r2SCAN predicts that orthorhombic CeNiSn [Pnma] has a mean Ce Bader volume of 21.7 Å³, a mean Ni Bader volume of 17.9 Å³ and a mean Sn Bader volume of 25.3 Å³.